[PET-OMat-S (machine-learned potential)] tetragonal Al2 Au1 Nb1 (space group P4/mmm, no. 123), biaxial ε∥ = +1%, (100) plane: wavenumber of the lowest-lying optical phonon at the Brillouin zone centre (negative if imaginary) = 92.11 cm^-1
[DFT-PBEsol] rhombohedral Mo2 Ti2 V1 (space group R-3m, no. 166): wavenumber of the lowest-lying optical phonon at the Brillouin zone centre (negative if imaginary) = 180.4 cm^-1